Simulation summary

1. amorphous phase of LaAlO$_3$, reaction La-O + HCl → La-Cl + H-O of one molecule with one La-O bond, lanthanum–oxygen bond of 2.7 Å taken as representative, attacked lanthanum with 7 O neighbours, leaving oxygen bonded to 2 Al and 2 La at 77°, 92° and 134° to the bond, before any molecule is present: r2SCAN+rVV10 (remark: a learned potential made the glass) net atomic charge on the attacked La (Bader) 2.05 e, atoms-in-molecules (AIM) net charge of the leaving oxygen -1.63 e
2. amorphous phase of La$_2$Si$_2$O$_7$, reaction La-O + NH3 → La-NH2 + H-O of one molecule with one La-O bond, at one 2.16 Å bond picked for a low transition state and for a low product, with the attacked La bonded to 6 O, and the leaving O to 3 La at angles of 127° and 138° to the bond, with the molecule beside it, before it reacts: r2SCAN+rVV10 (remark: a learned potential made the glass) net atomic charge on the attacked La (Bader) 2.18 e, atoms-in-molecules (AIM) net charge of the leaving oxygen -1.31 e, Bader charge of the nitrogen from the molecule -1.31 e, net Bader charge on the transferring H 0.45 e